Computed values

## p(2×2) asymmetric-dimer phase of bare Si(100), band of the Si-N stretch of N bonded to two C and Si (mixed with the symmetric N-C stretch of CH3 bonded to N; one mode per cell) at the reacting site after the step SiMe3(NMe2) → SiMe3* + NMe2*, 1.2 nm² cell
rev-vdW-DF2 results
remark: the product may have lower forms
mean length of the bonds involved in the stretch: 1.744 Å

## amorphous oxide of In and Zn in the atomic ratio 1:5, O atom (bonded to 1 In and 3 Zn; to 2 In and 2 Zn without the defect; 3.63 Å from the defect) at interstitial H (charge -1; as H on metal; nearest metals Zn at 1.7 Å, In at 1.9 Å, Zn at 2.7 Å, Zn at 2.8 Å and Zn at 3.0 Å)
LAK on r2SCAN geometries results
remark: such values missed their lab check; a learned potential made the glass; usually not the lowest form at this charge; includes a lasting rearrangement of the glass
electric quadrupole coupling constant C_Q of the O-17 nucleus: 2.05 MHz

## In at an Ta site in a-Ni50Ta50, mean over sites
DFT-r2SCAN results
remark: a learned potential made the glass
q_Bader(In): -0.12 e
QTAIM atomic volume of In: 17.0 Å3
magnetic moment of In: 0 μ_B
nearest-neighbor distance of In: 2.50 Å

## amorphous In-Ga-Zn oxide (In:Ga:Zn = 3:1:1), O atom (bonded to 3 In; to 4 In without the defect; 2.44 Å from the defect) at an O vacancy with one H 2.8 Å away (charge -1; as H on metal; the missing O was bonded to 3 In and 1 Ga; the metals nearest to the vacant site are Ga at 1.4 Å, In at 2.0 Å, In at 2.5 Å, In at 3.6 Å and Ga at 3.9 Å)
HSE06 on r2SCAN geometries results
remark: such values missed their lab check; a learned potential made the glass; metals trap two of the electrons, and in HSE06 such forms are almost never as stable as charge +1
electric quadrupole coupling constant C_Q of the O-17 nucleus: 2.08 MHz